We ran harmonic transition-state theory on RPBE//rev-vdW-DF2 on HCHO* dissociation to HCO* + H* on O/Mo(110) with 10.7 O atoms/nm² (simulation cell of 1.12 nm² in the surface plane) (remark: the layer has a lower arrangement that the search missed) and found that its log10(k1/s⁻¹), forward step, T = 200 °C is 4.8, its log10(k1/s⁻¹), forward step, T = 300 °C is 6.3 and its log10(k1/s⁻¹), forward step, T = 400 °C is 7.3.
We ran harmonic transition-state theory on optB88-vdW//rev-vdW-DF2 on the reaction Rh(acac)(CO)2* → Rh(acac)(CO)* + CO* on Rh(211) precovered with 11.2 B per nm² (1.78 nm² cell, acac: acetylacetonate) (remark: the same calculation in rev-vdW-DF2 missed its lab check on clean surfaces' barriers; the surface itself rearranges; may be too fast, as any rise to the separated fragments isn't counted) and found that its log10(k1/s⁻¹), forward step, T = 200 °C is 11.4, its log10(k1/s⁻¹), forward step, T = 300 °C is 11.7, its log10(k1/s⁻¹), forward step, T = 400 °C is 11.9 and its base-10 logarithm of the reactive sticking coefficient at 300 °C is 0.0.
We ran harmonic transition-state theory on rev-vdW-DF2 on the reaction Ir(acac)(CO)2* → Ir(CH3C(O)CC(CH3)O)(CO)2* + H* on Ir(111) precovered with 23.0 B per nm² (1.61 nm² cell, acac: acetylacetonate) (remark: this method missed its lab check on clean surfaces' barriers; the layer has a lower arrangement that the search missed; the search may have missed a lower arrangement of the layer; may be too fast, as any rise to the separated fragments isn't counted) and found that its log10(k1/s⁻¹), forward step, T = 200 °C is -9.6, its log10(k1/s⁻¹), forward step, T = 300 °C is -5.5, its log10(k1/s⁻¹), forward step, T = 400 °C is -2.5 and its base-10 logarithm of the reactive sticking coefficient at 300 °C is -3.0.
When the dissociation of adsorbed SiH₂Cl₂ into adsorbed SiHCl₂ and H on the Cl-covered, Si-terminated CoSi₂(111) surface (9.0 Cl nm⁻²) (simulation cell of 1.12 nm² in the surface plane) is calculated with harmonic transition-state theory on optB88-vdW//rev-vdW-DF2 (remark: the same calculation in rev-vdW-DF2 missed its lab check on clean surfaces' barriers; the surface itself rearranges; the layer rearranges into a higher form than its reference, and a lower one may exist; may include a further rebuilding of the surface; a lower path may have been missed), the log10(k1/s⁻¹), forward step, T = 200 °C is -8.8, the log10(k1/s⁻¹), forward step, T = 300 °C is -5.3, the log10(k1/s⁻¹), forward step, T = 400 °C is -2.7, the log10 kb (s⁻¹ per site, unit coverages) at 300 °C is 6.5 and the log10 of the reactive sticking probability at 300 °C, assuming no blocking by the layer is -18.0.